amorphous Ga-Zn oxide (Ga:Zn = 2:1), Ga atom (bonded to 4 O; 2.34 Å from the defect) at an O vacancy (charge +2; the missing O was bonded to 2 Ga and 2 Zn; nearest metals Ga at 2.1 Å, Ga at 2.3 Å, Zn at 2.4 Å, Zn at 2.7 Å and Ga at 3.6 Å) / HSE06 on r2SCAN geometries (remark: such values missed their lab check; a learned potential made the glass) / quadrupole coupling C_Q of ⁷¹Ga -40.7 MHz
amorphous Ga₂O₃, Ga atom (bonded to 5 O; 2.87 Å from the defect) at interstitial H (charge -1; as H on metal; nearest metals Ga at 1.7 Å, Ga at 1.8 Å, Ga at 2.6 Å, Ga at 2.9 Å and Ga at 3.2 Å) / HSE06 on r2SCAN geometries (remark: such values missed their lab check; a learned potential made the glass; usually not the lowest form at this charge) / quadrupole coupling C_Q of ⁷¹Ga 8.1 MHz
amorphous In-Ga-O with In:Ga = 1:5, Ga atom (bonded to 5 O; 3.56 Å from the defect) at an O vacancy holding two H (charge 0; as two H on metals; the missing O was bonded to 3 Ga; nearest metals Ga at 1.9 Å, Ga at 1.9 Å, Ga at 2.1 Å, Ga at 3.1 Å and Ga at 3.6 Å) / LAK on r2SCAN geometries (remark: such values missed their lab check; a learned potential made the glass) / quadrupole coupling C_Q of ⁷¹Ga 23.1 MHz
amorphous oxide with a metal composition of In:Ga:Zn = 1:4:1, Ga atom (neighbours O at 1.83, 1.85 and 1.86 Å; H at 1.57 Å; nearest metal Zn at 3.01 Å; 1.57 Å from the defect) at an O vacancy with one H 3.1 Å away (charge -1; as H on metal; the missing O was bonded to 3 Ga; the metals nearest to the vacant site are Ga at 1.6 Å, Ga at 2.3 Å, Ga at 2.6 Å, Ga at 3.0 Å and Zn at 3.2 Å) / LAK on r2SCAN geometries (remark: such values missed their lab check; a learned potential made the glass; it may ionize in a larger cell; metals trap two of the electrons, and in HSE06 such forms are almost never as stable as charge +1; includes a lasting rearrangement of the glass) / quadrupole coupling C_Q of ⁷¹Ga 13.8 MHz / field-gradient asymmetry η 0.27
amorphous In-Ga-O with In:Ga = 1:2, Ga atom (bonded to 5 O; 3.39 Å from the defect) at an O vacancy (charge 0; the missing O was bonded to 2 In and 1 Ga; nearest metals Ga at 1.5 Å, In at 1.8 Å, In at 2.3 Å, Ga at 3.4 Å and Ga at 3.4 Å) / HSE06 on r2SCAN geometries (remark: such values missed their lab check; a learned potential made the glass) / quadrupole coupling C_Q of ⁷¹Ga 23.2 MHz
amorphous Ga-Zn-O with Ga:Zn = 5:1, Ga atom (bonded to 5 O; 2.73 Å from the defect) at interstitial H (charge -1; as a hydroxyl; nearest metals Ga at 2.4 Å, Ga at 2.6 Å, Ga at 2.7 Å, Zn at 3.0 Å and Ga at 3.2 Å) / LAK on r2SCAN geometries (remark: such values missed their lab check; a learned potential made the glass; metals trap two of the electrons) / quadrupole coupling C_Q of ⁷¹Ga 10.2 MHz